Mg2ZrRh (space group F-43m), neutral Rh vacancy, 32-atom cell
functional: LDA
density of states within about 0.4 eV of the Fermi energy: 0.772 states/eV per atom